- Ru(0001) slab with an ordered (2×2) overlayer of O adatoms in threefold hcp positions (¼ monolayer), P atom (in ClP; bonded to Cl, and to O and 2 Ru of the surface) of reacted PCl3 (split into ClP (on O and Ru) and 2 × Cl (on Ru)), surface concentration Γ = 0.99 nm⁻²: r2SCAN ΔSCF on r2SCAN+rVV10 geometries (remark: its lab check passed, but had no case like this; other products may be lower) BE(P 2p3/2) relative to the Fermi edge with single-line experimental calibration 130.45 eV
- Ir(111), with a quarter layer of O in fcc hollows (2×2), P atom (in HP; bonded to H, and to O and 2 Ir of the surface) of reacted PH3 (split into HP (on Ir and O), OH (with O from the slab, with no bond to the surface) and H (on Ir)), coverage 0.98 per nm²: PBEsol ΔSCF on r2SCAN+rVV10 geometries (remark: its lab check passed, but had no case like this; other products may be lower) BE(P 2p3/2) relative to the Fermi edge with single-line experimental calibration 130.74 eV
- bare Si(100), with buckled dimers (p(2×2)), P atom (bonded to 3 H, and to Si of the surface) of intact adsorbed PH3, coverage 0.85 per nm²: PBEsol ΔSCF on r2SCAN+rVV10 geometries (remark: its lab check passed, but had no case like this) P 2p3/2 BE (vs. E_vac of the adsorbate-free surface, one-point calibration to experiment) 136.75 eV
- dried amorphous SiO2 substrate with exposed, strained silicon sites and 1.4 × 10¹⁴ free OH groups per cm², P atom (in C4H10O3P; bonded to 3 O and C) of reacted BuPO3H2 (split into C4H10O3P (on Si) and H (on O)), surface concentration Γ = 0.69 nm⁻²: PBEsol ΔSCF on r2SCAN+rVV10 geometries (remark: its lab check passed, but had no case like this; one small patch, and a learned potential made the glass; the surface is metastable, as it has a lower form; other products may be lower) P 2p3/2 BE (vs. E_vac of the adsorbate-free surface, one-point calibration to experiment) 139.38 eV
- hydroxylated α-Al2O3(0001) (15.3 bridging OH/nm²), P atom (in F4P; bonded to 4 F, and to O of the surface) of reacted PF5 (split into F4HOP (with OH from the slab, with no bond to the surface) and F (on Al)), surface concentration Γ = 0.73 nm⁻²: r2SCAN ΔSCF on r2SCAN+rVV10 geometries (remark: its lab check passed, but had no case like this; other products may be lower) P 2p3/2 BE (vs. E_vac of the adsorbate-free surface, one-point calibration to experiment) 141.28 eV
- gaseous (tert-butyl)phosphine (PH2(tBu)), P atom (bonded to 2 H and C), isolated-molecule calculation: PBEsol ΔSCF on r2SCAN+rVV10 geometries P 2p3/2 core ionization energy (vacuum-level reference, calibrated using one measured peak) 136.02 eV, P 2p3/2 chemical shift referenced to the phosphorus atom bonded to 3 H in the free PH3 molecule -1.02 eV
- Rh(111) (clean surface), P atom (bonded to 3 Rh of the surface) of reacted PCl3 (split into P (on Rh) and 3 × Cl (on Rh)), surface concentration Γ = 1.01 nm⁻²: RPBE ΔSCF on r2SCAN+rVV10 geometries (remark: its lab check passed, but had no case like this; other products may be lower) BE(P 2p3/2) relative to the Fermi edge with single-line experimental calibration 128.59 eV
- gaseous tetrakis(trifluorophosphine)nickel (Ni(PF3)4), P atom (bonded to 3 F and Ni; one of 4 alike), isolated-molecule calculation: HSE06 ΔSCF on r2SCAN+rVV10 geometries (remark: its lab check passed, but lacked some of these elements) P 2p3/2 core ionization energy (vacuum-level reference, calibrated using one measured peak) 141.40 eV, P 2p3/2 chemical shift referenced to the phosphorus atom bonded to 3 H in the free PH3 molecule 4.36 eV
- Al2O3 on In-terminated InP(001), mean line of the regular P atoms inside the InP in a stack: r2SCAN ΔSCF on HSE06 geometries (remark: one small model of the interface) P 2p3/2 BE referenced to the InP VBM (calibrated to a single experimental peak) 127.82 eV
- clean NiSi(010) (Pnma setting, b the shortest axis), P atom (in PH2; bonded to 2 H, and to 2 Si of the surface) of reacted PH3 (split into PH2 (on Si) and H (on Si)), surface concentration Γ = 0.89 nm⁻²: r2SCAN ΔSCF on r2SCAN+rVV10 geometries (remark: its lab check passed, but had no case like this; the thin slab distorts; the surface is metastable, as it has a lower form; other products may be lower) BE(P 2p3/2) relative to the Fermi edge with single-line experimental calibration 130.32 eV
- gaseous trimethyl(trimethylphosphine)gold (AuMe3(PMe3)), P atom (bonded to 3 C and Au), isolated-molecule calculation: HSE06 ΔSCF on r2SCAN+rVV10 geometries (remark: its lab check passed, but lacked some of these elements) P 2p3/2 core ionization energy (vacuum-level reference, calibrated using one measured peak) 136.92 eV, P 2p3/2 chemical shift referenced to the phosphorus atom bonded to 3 H in the free PH3 molecule -0.12 eV
- clean InP(110) surface, surface P atom (bonded to 3 In, and to Si of the adsorbate; 0.3 Å below the adsorbate-free surface's top heavy atom) beside the adsorbed product of the step SiMe3(NMe2) → SiMe3* + NMe2*, surface concentration Γ = 0.68 nm⁻²: PBEsol ΔSCF on r2SCAN+rVV10 geometries (remark: its lab check passed, but had no case like this; the product may have lower forms) P 2p3/2 BE (vs. E_vac of the adsorbate-free surface, one-point calibration to experiment) 133.72 eV, P 2p3/2 core-level shift with respect to the substrate line 0.21 eV
- hydroxyl-covered monoclinic HfO2(-111) with OH densities of 2.3 nm⁻² (terminal) and 2.3 nm⁻² (bridging), P atom (in C4H10O3P; bonded to 3 O and C) of reacted BuPO3H2 (split into C4H10O3P (on Hf) and H (on O)), surface concentration Γ = 0.76 nm⁻²: PBEsol ΔSCF on r2SCAN+rVV10 geometries (remark: its lab check passed, but had no case like this; other products may be lower) P 2p3/2 BE (vs. E_vac of the adsorbate-free surface, one-point calibration to experiment) 138.08 eV